DFT results

We ran r2SCAN on the (112) surface of NbPd2Pt in I4/mmm and found that its work function is 4.89 eV.
When the Ni2 Tb2 Zn1 (112) surface in Immm (without spin polarization) is calculated with r2SCAN, the work function is 3.36 eV.
When the Bi1 Hf1 Ni1 (110) surface in F-43m (without spin polarization) is calculated with r2SCAN+rVV10, the work function is 4.23 eV.
When the (0001) surface of Ti3SnC2 MAX phase in P63/mmc is calculated with r2SCAN, the work function is 4.86 eV.
We ran r2SCAN on the Bi1 Cu5 Y12 (100) surface in Immm and found that its work function is 2.99 eV.
We ran r2SCAN on the Cu2 Ru1 Zn5 (112) surface in I4/mmm and found that its work function is 4.48 eV.
When the In1 Sn1 Zr1 (021) surface in Cmcm is calculated with r2SCAN, the work function is 4.02 eV.
We ran r2SCAN on the La1 O6 Ta2 (110) surface in C2/m and found that its work function is 3.13 eV.
We ran r2SCAN on the (201) surface of Ac4GeTe3 in Cmmm and found that its work function is 2.57 eV.
When the B3 Pd16 (40-1) surface in C2/c is calculated with RPBE, the work function is 4.85 eV.
When the Ir1 Mo1 Ta2 (221) surface in P42/mmc is calculated with r2SCAN, the work function is 4.18 eV.
When the (110) surface of Pa2Mo in I4/mmm is calculated with r2SCAN, the work function is 3.59 eV.
We ran r2SCAN on the Ho2 P1 Se1 (001) surface in Pmmn and found that its work function is 2.72 eV.
Experimentally, TiSi2 (Fddd) has a work function of 3.95 eV. When the hexagonal C40 TiSi2 (0001) surface is calculated with r2SCAN, the work function is 3.79 eV.
We ran r2SCAN on the Pt1 W1 (100) surface in P4/mmm and found that its work function is 4.85 eV.
We ran r2SCAN on the Ni2 Sc3 (10-11) surface in R-3 (without spin polarization) and found that its work function is 3.41 eV.
We ran r2SCAN on the (150) surface of Ti3CSb in Cmcm and found that its work function is 3.85 eV.
When Ba (Im-3m) is measured, the work function is 2.48 eV (polycrystal, photoelectric). When the (111) surface of Ba in Im-3m is calculated with r2SCAN, the work function is 2.30 eV.
We ran r2SCAN+rVV10 on the cubic perovskite LaTiO3 (110) surface and found that its work function is 2.88 eV.
When the Sb1 Te1 (0001) surface in P-3m1 is calculated with rev-vdW-DF2, the work function is 4.79 eV.
We ran r2SCAN on the (10-1) surface of Ti4InN in C2/m and found that its work function is 3.93 eV.
Experimentally, Cd (hcp (A3), P63/mmc) has a work function of 3.92 eV (thermionic). We ran r2SCAN+rVV10 on the Cd (100) surface in Fm-3m and found that its work function is 4.35 eV.
We ran r2SCAN+rVV10 on the Au2 Cu1 Sr3 (102) surface in Pnma and found that its work function is 2.76 eV.
When the Ga1 Ir1 Nb6 (221) surface in Pm-3 is calculated with r2SCAN, the work function is 3.80 eV.